Simulation summary

| Crystal | Case | Functional | Remark | Result |
|---|---|---|---|---|
| H₂ on Ru(0001)-(1×1)-H with H in fcc hollow sites | molecularly adsorbed at 0.99 per nm² | rev-vdW-DF2 | not checked against measurements | energy of adsorption, negative when adsorption is favorable -0.05 eV |
| CF₂(ads) on bare cubic-phase TaN(100), distorted | molecularly adsorbed at 0.65 per nm² | r²SCAN+rVV10 | this method missed its lab check; the thin slab distorts; the surface is metastable, as it has a lower form; at best metastable, as a reacted form is lower in r2SCAN+rVV10 | energy of adsorption, negative when adsorption is favorable -2.53 eV |
| NH₃ adsorbate on a bare α-MoO₃(010) slab | molecularly adsorbed at 0.77 per nm² | HSE06-D3//r²SCAN+rVV10 | - | energy of adsorption, negative when adsorption is favorable -0.31 eV |
| pyridine adsorbed on bare bixbyite Y2O3(111) | molecularly adsorbed at 0.52 per nm² | HSE06-D3//r²SCAN+rVV10 | - | energy of adsorption, negative when adsorption is favorable -1.46 eV |
| SiH₂I₂ on Si(100)-(2×1) with each dimer atom capped by a single H | molecularly adsorbed at 0.85 per nm² | HSE06-D3//r²SCAN+rVV10 | not checked against measurements | energy of adsorption, negative when adsorption is favorable -0.62 eV |
| adsorbed HI on the Si-terminated (011) facet of IrSi (axes chosen so that b < a < c) | - | optB88-vdW//rev-vdW-DF2 | the same calculation in rev-vdW-DF2 missed its lab check; some starts fell apart, so it may be short-lived | Ead (negative = bound) -0.44 eV |
| SiH3(NMe2) adsorbed on hydroxylated wurtzite ZnO(0001), with 5.6 bridging OH per nm² | molecularly adsorbed at 0.92 per nm² | rev-vdW-DF2//r²SCAN+rVV10 | not checked against measurements; the slab has an unscreened polarization field; a bond of the surface opens | energy of adsorption, negative when adsorption is favorable -1.49 eV |
| ZnEt2 adsorbed on bare rutile TiO2(110) | molecularly adsorbed at 0.87 per nm² | RPBE-D3//r²SCAN+rVV10 | not checked against measurements; depends on the slab's thickness; at best metastable, as a reacted form is lower in r2SCAN+rVV10 | energy of adsorption, negative when adsorption is favorable -0.90 eV |
| atomic N adsorbed on fluorinated α-Al2O3(0001), with 15.3 bridging F per nm² | coverage of 0.73 nm⁻² | ωB97M-V//r²SCAN+rVV10 | not checked against measurements | energy of adsorption, negative when adsorption is favorable -0.06 eV; adsorption energy E_ads, with ½ E(N₂) as the adsorbate reference 4.95 eV |
| adsorbed CH₃CH₂CH₂CH₃ on Co/Si-terminated CoSi(100) | - | rev-vdW-DF2 | this method missed its lab check | Ead (negative = bound) -0.56 eV; energy of formation from CH₄(g) and H₂(g) 1.39 eV |
| GeH₄/Ge(100)-p(2×2), clean surface with buckled dimers | molecularly adsorbed at 0.78 per nm² | r²SCAN+rVV10 | this method missed its lab check; at best metastable, as a reacted form is lower in r2SCAN+rVV10 | energy of adsorption, negative when adsorption is favorable -0.40 eV |
| NiCp2 adsorbed on Ir(111), with a quarter layer of O in fcc hollows (2×2) | molecularly adsorbed at 0.98 per nm² | r²SCAN+rVV10 | not checked against measurements; partly dissociated, with a bond stretched by over 18% | energy of adsorption, negative when adsorption is favorable -1.80 eV |
| adsorbed SiCl₄ on the Si-terminated (011) facet of PtSi (axes chosen so that b < a < c) | - | r²SCAN+rVV10//rev-vdW-DF2 | the same calculation in rev-vdW-DF2 missed its lab check | Ead (negative = bound) -0.44 eV; formation energy w.r.t. HCl(g) + SiH₄(g) + H₂(g) -3.76 eV |
| SiH₂I₂ on the Si-terminated C49-TiSi₂(021) surface (a < c < b) | - | rev-vdW-DF2 | this method missed its lab check | Ead (negative = bound) -0.49 eV; formation energy w.r.t. HI(g) + SiH₄(g) + H₂(g) -1.83 eV |
| AlMe3 adsorbed on amorphous SiO2 with 4.1 Si-CH3 per nm² | coverage 0.69 per nm², intact | RPA+rSE@PBEsol//r²SCAN+rVV10 | not checked against measurements; one small patch, and a learned potential made the glass; counts from the monomer, though the vapour can be largely dimers; at best metastable, as a reacted form is lower in r2SCAN+rVV10 | energy of adsorption, negative when adsorption is favorable -0.77 eV |
| MoO2Cl2 adsorbed on Si-terminated tetragonal MoSi2(112) precovered with 8.1 Cl per nm² | 1.24 nm² cell | r²SCAN+rVV10//rev-vdW-DF2 | the same calculation in rev-vdW-DF2 missed its lab check on clean surfaces; the surface itself rearranges; the layer rearranges into a higher form than its reference, and a lower one may exist; it may split as it lands; the layer has a lower arrangement that the search missed; may include a further rebuilding of the surface | Ead (negative = bound) -1.40 eV |
| TiCl₄ on the bare GaAs(110) surface | molecularly adsorbed at 0.74 per nm² | HSE06-D3//r²SCAN+rVV10 | the same calculation in r2SCAN+rVV10 missed its lab check | energy of adsorption, negative when adsorption is favorable -1.28 eV |
| GeH₄ on a free-standing WSe₂ monolayer | molecularly adsorbed at 0.66 per nm² | rev-vdW-DF2//r²SCAN+rVV10 | not checked against measurements | energy of adsorption, negative when adsorption is favorable -0.18 eV |
| SiCl4 adsorbed on amorphous InGaZnO4 with 6.9 OH per nm² | coverage 0.86 per nm², intact | ωB97M-V//r²SCAN+rVV10 | not checked against measurements; one small patch, and a learned potential made the glass; the surface is metastable, as it has a lower form; at best metastable, as a reacted form is lower in r2SCAN+rVV10 | energy of adsorption, negative when adsorption is favorable -1.36 eV |
| CF4 adsorbed on TiN(111), with a full layer of O in the places of the next N | coverage 1.08 per nm², intact | vdW-DF2 | not checked against measurements; an idealized termination | energy of adsorption, negative when adsorption is favorable -0.20 eV |
| acetic acid adsorbed on 4H-SiC(0001), with one H on each top Si atom | molecularly adsorbed at 1.02 per nm² | rev-vdW-DF2//r²SCAN+rVV10 | not checked against measurements | energy of adsorption, negative when adsorption is favorable -0.21 eV |
| iPrOH adsorbed on bare W(110) | coverage 0.88 per nm², intact | rev-vdW-DF2 | the same calculation in r2SCAN+rVV10 missed its lab check | energy of adsorption, negative when adsorption is favorable -1.04 eV |
| cyclo[C(CH2CH3)CH2CH2CH2CH] adsorbed on Ni/Si-terminated NiSi(010) (axes b < a < c) | - | RPBE//rev-vdW-DF2 | the same calculation in rev-vdW-DF2 missed its lab check | Ead (negative = bound) -0.39 eV; energy of formation from CH₄(g) and H₂(g) 6.41 eV |
| H₂O₂ adsorbate on a bare m-HfO₂(1̄11) slab | molecularly adsorbed at 0.76 per nm² | r²SCAN+rVV10 | at best metastable, as a reacted form is lower in r2SCAN+rVV10 | energy of adsorption, negative when adsorption is favorable -1.59 eV |